DFT results

Compound  Symmetry  System  Theory  Result
Ni2Pt3  P-1  double counting: fixed, kelvin: 600  r²SCAN+DMFT at 600 K with a fixed double counting, paramagnetic  E_g (DMFT, paramagnetic) 0.0 eV
orthorhombic NiTeO3  No. 62  double counting: following, kelvin: 600  r²SCAN+DMFT at 600 K, paramagnetic  E_g (DMFT, paramagnetic) 4.6 eV; largest PM-state long-lived site magnetic moment along one axis calculated with DMFT 1.88 μB; maximum instantaneous local moment along a single axis (DMFT) 1.92 μB
orthorhombic SnCoSc  No. 62  double counting: fixed, kelvin: 600  r²SCAN+DMFT at 600 K with a fixed double counting, paramagnetic  E_g (DMFT, paramagnetic) 0.0 eV; mass enhancement m*/m from DFT+DMFT 1.42
hexagonal Co4YB  No. 191  double counting: fixed, kelvin: 600  r²SCAN+DMFT at 600 K with a fixed double counting, paramagnetic  E_g (DMFT, paramagnetic) 0.0 eV
Co8Ni3  C2/m  double counting: fixed, kelvin: 600  r²SCAN+DMFT at 600 K with a fixed double counting, paramagnetic  E_g (DMFT, paramagnetic) 0.0 eV
orthorhombic FeMnP  -  double counting: fixed, kelvin: 600  r²SCAN+DMFT at 600 K with a fixed double counting, paramagnetic  E_g (DMFT, paramagnetic) 0.0 eV; maximum instantaneous local moment along a single axis (DMFT) 2.94 μB
trigonal Fe7Mn2  No. 164  double counting: fixed, kelvin: 600  r²SCAN+DMFT at 600 K with a fixed double counting, paramagnetic  E_g (DMFT, paramagnetic) 0.0 eV; largest PM-state long-lived site magnetic moment along one axis calculated with DMFT 2.65 μB; maximum instantaneous local moment along a single axis (DMFT) 3.11 μB